{"compound": "Mg2YLa5", "space_group": "#139", "method": "r2SCAN", "permittivity at 633 nm (ε1)": -12, "permittivity at 633 nm (ε2)": 21}
{"compound": "SnCuNa3Se4", "space_group": "#14", "method": "HSE06", "computed band gap [eV]": 1.77, "experiment": "SnCuNa3Se4 (phase not stated): band gap = 2.07 eV (single crystal)"}